{"formula": "trigonal SrAl₂Si₂", "sg": "P-3m1", "case": "electron transport", "xc": "HSE06 + SOC", "thermopower at 900 K for a doping level of 1e+18 cm⁻³ [μV/K]": -67, "thermopower at 900 K for a doping level of 1e+19 cm⁻³ [μV/K]": -71, "thermopower at 900 K for a doping level of 1e+20 cm⁻³ [μV/K]": -104, "thermopower at 900 K for a doping level of 1e+21 cm⁻³ [μV/K]": -76}
{"formula": "tetragonal Sr₂ZnN₂", "sg": "I4/mmm", "case": "electron transport", "xc": "r2SCAN + SOC", "remark": "The undoped crystal's own electrons and holes change the coefficient by 10 μV/K or more up to 10¹⁸ per cm³ at 900 K, and the second set's often at heavier doping and lower temperature too. Those values hang on the gap, and on giving electrons and holes the same relaxation time. r2SCAN usually makes a gap too narrow. HSE06 gives these bands a gap of 1.64 eV", "thermopower at 900 K for a doping level of 1e+18 cm⁻³ [μV/K]": -680, "thermopower at 900 K for a doping level of 1e+19 cm⁻³ [μV/K]": -541, "thermopower at 900 K for a doping level of 1e+20 cm⁻³ [μV/K]": -353, "thermopower at 900 K for a doping level of 1e+21 cm⁻³ [μV/K]": -196}
{"formula": "monoclinic ZnAl₄O₇", "sg": "C2/c", "case": "electron transport", "xc": "r2SCAN + SOC", "thermopower at 900 K for a doping level of 1e+18 cm⁻³ [μV/K]": -524, "thermopower at 900 K for a doping level of 1e+19 cm⁻³ [μV/K]": -328, "thermopower at 900 K for a doping level of 1e+20 cm⁻³ [μV/K]": -148}
{"formula": "rhombohedral Sc₃IrO₆", "sg": "R-3", "case": "electron transport", "xc": "HSE06 + SOC", "thermopower at 900 K for a doping level of 1e+18 cm⁻³ [μV/K]": -823, "thermopower at 900 K for a doping level of 1e+19 cm⁻³ [μV/K]": -624, "thermopower at 900 K for a doping level of 1e+20 cm⁻³ [μV/K]": -426, "thermopower at 900 K for a doping level of 1e+21 cm⁻³ [μV/K]": -226}
{"formula": "Zn4B6O13", "sg": "I-43m", "case": "holes", "xc": "HSE06 + SOC", "thermopower at 900 K for a doping level of 1e+18 cm⁻³ [μV/K]": 862, "thermopower at 900 K for a doping level of 1e+19 cm⁻³ [μV/K]": 664, "thermopower at 900 K for a doping level of 1e+20 cm⁻³ [μV/K]": 465, "thermopower at 900 K for a doping level of 1e+21 cm⁻³ [μV/K]": 266}
{"formula": "Sc2TeSe2", "sg": "Immm", "case": "holes", "xc": "r2SCAN + SOC", "remark": "The undoped crystal's own electrons and holes change the coefficient by 10 μV/K or more up to 10¹⁸ per cm³ at 900 K, and the second set's often at heavier doping and lower temperature too. Those values hang on the gap, and on giving electrons and holes the same relaxation time. r2SCAN usually makes a gap too narrow. HSE06 gives these bands a gap of 1.16 eV", "thermopower at 900 K for a doping level of 1e+18 cm⁻³ [μV/K]": 353, "thermopower at 900 K for a doping level of 1e+19 cm⁻³ [μV/K]": 352, "thermopower at 900 K for a doping level of 1e+20 cm⁻³ [μV/K]": 201, "thermopower at 900 K for a doping level of 1e+21 cm⁻³ [μV/K]": 102}
{"formula": "BaSnSi3O9", "sg": "P-6c2", "case": "holes", "xc": "HSE06 + SOC", "thermopower at 900 K for a doping level of 1e+18 cm⁻³ [μV/K]": 790, "thermopower at 900 K for a doping level of 1e+19 cm⁻³ [μV/K]": 592, "thermopower at 900 K for a doping level of 1e+20 cm⁻³ [μV/K]": 393, "thermopower at 900 K for a doping level of 1e+21 cm⁻³ [μV/K]": 195}
{"formula": "tetragonal AgCd₂AlS₄", "sg": "I-42m", "case": "valence-band holes", "xc": "r2SCAN + SOC", "thermopower at 900 K for a doping level of 1e+18 cm⁻³ [μV/K]": 820, "thermopower at 900 K for a doping level of 1e+19 cm⁻³ [μV/K]": 622, "thermopower at 900 K for a doping level of 1e+20 cm⁻³ [μV/K]": 423, "thermopower at 900 K for a doping level of 1e+21 cm⁻³ [μV/K]": 222}